Nb3Rh (Pm-3n), ε_biax = -2% in the (111) plane
functional: MACE-MPA-0 (machine-learned potential)
energy relative to the unstrained cell: 11.76 meV/atom
mean in-plane stress, positive in tension: -5.429 GPa

CdGaSbTe (R3m), ε_biax = +1.5% in the (0001) plane
functional: DFT-PBEsol
energy relative to the unstrained cell: 3.478 meV/atom
mean in-plane stress, positive in tension: 1.243 GPa

delafossite CuGaO2 (R-3m), -0.8% uniaxial strain along [0001]
functional: DFT-PBEsol
energy relative to the unstrained cell: 0.979 meV/atom
uniaxial stress, positive in tension: -3.439 GPa

HgBe4S5 (I-4m2), ε_[110] = -1%, uniaxial
functional: DFT-PBEsol
energy relative to the unstrained cell: 0.452 meV/atom
uniaxial stress, positive in tension: -0.896 GPa

gamma TiAl, +2.4% [001]/[110] shear strain
functional: PET-OMAD-S (machine-learned potential)
energy relative to the unstrained cell: 3.096 meV/atom
shear stress: 2.618 GPa

pyroxene-type BiGaO3, +2.4% [001] uniaxial strain, lateral dimensions fixed
functional: DFT-r2SCAN
energy relative to the unstrained cell: 2.633 meV/atom
uniaxial stress, positive in tension: 2.485 GPa

CoB (Pnma), +1.5% shear strain between [001] and [010]
functional: HISS
energy relative to the unstrained cell: 1.346 meV/atom
shear stress: 3.941 GPa

LiBiS2 (R-3m), ε_biax = +0.75% in the (0001) plane
functional: DFT-r2SCAN
energy relative to the unstrained cell: 0.769 meV/atom
mean in-plane stress, positive in tension: 0.825 GPa